{"formula": "Fe2NS3", "sg": "C2/m", "case": "C2/m order with 0% unlike pairs", "xc": "HSE12s", "largest local magnetic moment (spin contribution) [μB]": 1.907}
{"formula": "MgO6P2", "sg": "C2/m", "xc": "HSE06", "theoretical energy gap [eV]": 7.14}
{"formula": "In2S2Se", "sg": "I41md", "xc": "r²SCAN", "theoretical energy gap [eV]": 2.16}
{"formula": "LaMnP2Ru", "sg": "C2", "xc": "vdW-DF-C09", "remark": "doubtful: it includes the strain energy of another functional's geometry", "ΔE relative to the I-4m2 configuration [meV atom⁻¹]": -22.86}
{"formula": "BiSbTl2", "sg": "F-43m", "xc": "HSE06", "remark": "doubtful: it includes the strain energy of another functional's geometry", "formation energy per atom [eV per atom]": 0.12}
{"formula": "Mo5Ta2", "sg": "C2/m", "xc": "PET-OMAD-S (machine-learned potential)", "VRH shear modulus G [GPa]": 84.27, "modulus of elasticity (Hill average) [GPa]": 226.2, "Voigt-Reuss-Hill Poisson ratio ν_VRH": 0.342, "polycrystalline longitudinal elastic wave velocity v_l [km/s]": 5.287, "transverse wave speed c_T in a polycrystalline solid [km/s]": 2.591, "Debye temperature from elastic constants [K]": 344.5}
{"formula": "Cu4MnTe4", "sg": "I-42m", "xc": "HSE06", "magnetic moment per atom [μB/atom]": 0.41}
{"formula": "MnCN2", "sg": "P63/mmc", "xc": "PET-OMat-S (machine-learned potential)", "remark": "not the ground state", "VRH shear modulus G [GPa]": 44.87, "modulus of elasticity (Hill average) [GPa]": 119.3, "elastic stiffness coefficient c11 [GPa]": 148.2, "elastic stiffness coefficient c12 [GPa]": 60.14, "elastic stiffness coefficient c13 [GPa]": 96.53, "elastic stiffness coefficient c33 [GPa]": 353.7}
{"formula": "GeMn2SiY", "sg": "I4mm", "xc": "LDA", "magnetic moment per atom [μB/atom]": 0.65}
{"formula": "ordered In0.6Ga0.4As0.2Sb0.8", "sg": "Imm2", "xc": "PBEsol", "theoretical energy gap [eV]": 0.00}
{"formula": "Co4Hf5Mn", "sg": "P4/mmm", "xc": "HSE06", "density of states within about 0.2 eV of the Fermi energy [states/eV per atom]": 0.337, "spin polarization ratio near the Fermi energy [%]": 52.17, "largest local magnetic moment (spin contribution) [μB]": 1.665}
{"formula": "BeMn3Te4", "sg": "P-4m2", "case": "+2.25% uniaxial strain along [110]", "xc": "HSE06", "magnetic moment per atom [μB/atom]": 0.00}
{"formula": "Hg2MgTe3", "sg": "Imm2", "xc": "PBEsol", "K_0 [GPa]": 40}
{"formula": "LaRbSe2", "sg": "R-3m", "case": "on the lattice of RbLaS2", "xc": "r²SCAN", "theoretical energy gap [eV]": 2.45}
{"formula": "FeGaHf4", "sg": "P4/mcc", "xc": "r²SCAN", "formation energy per atom [eV per atom]": -0.22}
{"formula": "C7H4Cl2O", "sg": "P21", "xc": "r2SCAN+D3(BJ)", "theoretical energy gap [eV]": 2.85}
{"formula": "Cl6MgMn", "sg": "P312", "xc": "TASK", "magnetic moment per atom [μB/atom]": 0.38}
{"formula": "Cd2ScZn", "sg": "Fm-3m", "xc": "PBEsol", "remark": "without LO-TO splitting", "maximum zone-center phonon frequency (no LO-TO splitting) [1/cm]": 213}
{"formula": "CoNi3Se4", "sg": "P-43m", "case": "-0.5% biaxial strain in the (110) plane", "xc": "mBEEF", "density of states within about 0.2 eV of the Fermi energy [states/eV per atom]": 0.625, "spin polarization ratio near the Fermi energy [%]": 44.70, "largest local magnetic moment (spin contribution) [μB]": 1.488}
{"formula": "AuF5Ga", "sg": "P4/n", "xc": "PET-MAD-S 1.6 (machine-learned potential)", "remark": "doubtful: it includes the strain energy of another functional's geometry", "formation energy per atom [eV per atom]": -1.91}
{"formula": "Pb4Ti5", "sg": "I4/mmm", "case": "on the lattice of Ti5In4", "xc": "r²SCAN", "density of states within about 0.2 eV of the Fermi energy [states/eV per atom]": 0.725, "spin polarization ratio near the Fermi energy [%]": -5.33, "largest local magnetic moment (spin contribution) [μB]": 0.544}
{"formula": "C18H10F2N2Te4", "sg": "P-1", "xc": "optB86b-vdW", "theoretical energy gap [eV]": 0.00}
{"formula": "Mg2Ge2S3Se", "sg": "C2/m", "xc": "PBEsol", "mean atomic volume [Å³ per atom]": 19.0}
{"formula": "AlHf2NbO8", "sg": "I-4m2", "case": "-0.8% biaxial strain in the (001) plane", "xc": "r²SCAN", "theoretical E_g (direct) [eV]": 2.878}